DFT results

LaYInGa (space group P4mm), neutral La antisite on the Y site, 32-site supercell, all Δμ = 0 relative to the elemental phases
functional: PBEsol
formation energy: 0.28 eV

Sc3ZrSn2 (space group P-4m2), neutral Sc antisite on the Zr site, 24-site supercell, all Δμ = 0 relative to the elemental phases
functional: HSE06
remark: doubtful: it includes the strain energy of another functional's geometry
formation energy: -0.32 eV